Calculated properties

* gas-phase EI fragmentation AlF2Cl + e⁻ → [AlFCl]⁺ + F + 2e⁻: PBE0-D3(BJ)//ωB97X-D3(BJ) (remark: not checked against measurements) thermochemical threshold energy at 0 K 14.67 eV
* MoO2Cl2 precursor or reactant on an unpassivated monoclinic ZrO2(-111) surface, coverage 0.75 per nm², intact: r²SCAN+rVV10 (remark: at best metastable, as a reacted form is lower in r2SCAN+rVV10) net Bader charge on the adsorbate -0.32 e, vacuum level shift on adsorption 0.81 eV
* low-cristobalite SiO2 (101) facet terminated by single silanols at 4.9/nm², C atom (in C2H8HfInO3; bonded to 3 H and In; one of 2 alike) of the adsorbed product of the step Hf-O-H* + InMe3 → Hf-O-InMe2* + CH4 (earlier: HfCl4 binds at O-H and loses Cl as HCl, then H2O replaces the grafted group's Cl with OH, releasing HCl (three times)), coverage 0.61 per nm²: r²SCAN ΔSCF on r²SCAN+rVV10 geometries (remark: not checked against measurements; the product may have lower forms) core-level C 1s binding-energy shift (relative to C bonded to 3 H and In in gaseous InMe3) 0.05 eV, initial-state part of the C 1s shift (relative to C bonded to 3 H and In in gaseous InMe3) 0.73 eV, final-state (screening) part of the C 1s shift (relative to C bonded to 3 H and In in gaseous InMe3) -0.68 eV
* bare Cu(111), reaction [C5HF6O2]* + HfCp(NMe2)3 → NMe2* + [C5HF6O2]Hf(C5H5)(NMe2)2* (HfCp(NMe2)3 = (cyclopentadienyl)tris(dimethylamido)hafnium) at a full inhibitor layer of hexafluoroacetylacetone (enol) (bound by Hhfac → C5HO2F6* + ½ H2; 2.7 per nm²), less one molecule per cell,, 1.48 nm² cell, gas at 10 Pa: transition-state theory on rev-vdW-DF2//r²SCAN+rVV10 (remark: not checked against measurements; with estimated vibrations) log10 of the rate constant of the reaction from the adsorbed state in s⁻¹ (250 °C) -2.6
* reaction of adsorbed cyclo[C(CHCH)CCCHCHCH] with adsorbed O to adsorbed cyclo[C(CHC)CCCHCHCH] and OH on Mo(321): optB88-vdW//rev-vdW-DF2 (remark: the same calculation in rev-vdW-DF2 missed its lab check) activation barrier from the separately adsorbed reactants 1.12 eV
* gas-phase reaction AsH2(NiPr2) → AsH + HNiPr2: transition-state theory on ωB97M-V//PBE0-D3(BJ) (remark: not checked against measurements; the products need a change of spin) log10 of the high-pressure rate constant in s⁻¹ (200 °C) -6.2, log10 of the high-pressure rate constant in s⁻¹ (300 °C) -2.8, log10 of the high-pressure rate constant in s⁻¹ (400 °C) -0.4
* freestanding (111) membrane of 5 cation layers taken from the rhombohedral R3 polymorph of HfO2, indexed on a 5.1 × 5.1 × 5.1 Å cell, 1×2 cell, with 1 × (O²⁻ added on the positive face and O²⁻ taken off on the negative face) per 88 Å² cell, faces named by its polarization as cut: LDA on r²SCAN+rVV10 geometries (remark: not checked against measurements) energy of the crystal that it was cut from relative to the bulk monoclinic (P21/c) phase 182.9 meV per cation
* Al-N3 dangling bond near the polar Al0.25Ga0.75N/Si3N4 interfaces, 0.7 Å into the Al0.25Ga0.75N from interface 1, the metal face, (0001), of Al0.25Ga0.75N against Si3N4, total charge 0, reaction: Al-H + H′2 → Al-H′ + HH′: HISS + transition-state theory with a kT/h prefactor (remark: one path at one site in one model; more than one step, with one saddle converged; not checked against measurements) log10 of the zero-point-corrected forward rate per second (at 125 °C) 1.8, log10 of the zero-point-corrected forward rate per second (at 400 °C) 6.6, log10 of the zero-point-corrected reverse rate per second (at 125 °C) 1.8, log10 of the zero-point-corrected reverse rate per second (at 400 °C) 6.5
* amorphous InGaZnO4 of low density (4.75 g/cm³), metal with a share of the trapped electrons at an O vacancy (charge 0): LAK ΔSCF on r²SCAN geometries (remark: not checked against measurements; a learned potential made the glass; some sites aren't minima in HSE06; some sites include a lasting rearrangement of the glass) core-level In 3d binding-energy shift (relative to its element's mean in the defect-free film, highest of 32 sites where that is In) 0.38 eV, scatter (1σ) of the core-level In 3d binding-energy shift (over 32 sites where that is In) 0.35 eV, core-level In 3d binding-energy shift (relative to its element's mean in the defect-free film, mean over the 15 sites where it's bonded to 3 O) -0.15 eV, core-level In 3d binding-energy shift (relative to its element's mean in the defect-free film, mean over the 15 sites where it's bonded to 4 O) -0.28 eV
* reaction Co(PF3)* → Co* + PF3* on Al/Co-terminated CoAl(110): harmonic transition-state theory on optB88-vdW//rev-vdW-DF2 (remark: the same calculation in rev-vdW-DF2 missed its lab check on barriers; the saddle has no imaginary mode on a rigid slab; an earlier saddle may be higher; the saddle is mainly another motion than the bond's breaking) log10 of the forward rate constant in s⁻¹ (200 °C) 12.6, log10 of the forward rate constant in s⁻¹ (300 °C) 12.6, log10 of the forward rate constant in s⁻¹ (400 °C) 12.5
* Cl substituting for one Al atom in the top layer of Al/Ir-terminated IrAl(110), Cl moves off-site on relaxation: RPBE on rescaled rev-vdW-DF2 geometries (remark: the same calculation in rev-vdW-DF2 missed its lab check on pure metals) substitution energy (Cl taken from gaseous HCl minus ½ H2, Al returned to solid Al) 2.29 eV, segregation energy (from the like site 4.4 Å deep, negative if this site is favored) -5.29 eV
* isolated neutral H–Ag diatomic system, lowest electronic state found, head-on collision, by centre-of-mass energy: scalar-relativistic PBE0 (remark: not checked against measurements) distance of closest approach (at 1000 eV) 0.1944 Å, distance of closest approach (at 3000 eV) 0.1044 Å
* H-covered Si(001)-2×1, with its top layer of Ge, reaction H* + H* → H2(g) (recombinative desorption) at the two atoms of one dimer (Ge-H and Ge-H), 2.36 nm² cell: r²SCAN+rVV10 (remark: not checked against measurements) reaction energy (to the separated products) 1.53 eV, reaction energy (to the adsorbed products, before desorption) 1.46 eV, desorption energy of the gaseous product 0.06 eV
* Si2N2O in Cmc21, Cu on Si's site, charge -1, spin 1, about C1 symmetry, nucleus: N with 2 Si at 1.67 Å and 1 Cu at 1.87 Å, 1.87 Å from the atom with the most spin: PBEsol on HSE06 geometries isotropic ¹⁴N hyperfine coupling a 4.82 MHz, axial ¹⁴N hyperfine coupling b (A∥ = a + 2b) 4.65 MHz, quadrupole coupling eQVzz/h of ¹⁴N -1.47 MHz, net spin on the atom (in its Voronoi cell) 0.197 electrons
* diamond cubic Si in Fd-3m, Ge on Si's site next to a vacancy of Si, charge -1, spin 3/2, about C3v symmetry: DFT-HSE06 (remark: such values missed their lab check; the ground state is unsure; not corrected for spin contamination; values under 150 MHz may be the supercell's) zero-field splitting D (spin-spin part only) 110 MHz, size of the zero-field splitting E (spin-spin part only) 0.00 MHz
* α-SnO in P4/nmm, K on Sn's site: DD-RSH-CAM + a hydrogenic model with r²SCAN's band mass (remark: an unsure finite-size correction; the host's gap may be too wide; this method missed its lab check) transition level above valence band (0/-1) 0.11 eV, transition level below conduction band (0/-1) 0.39 eV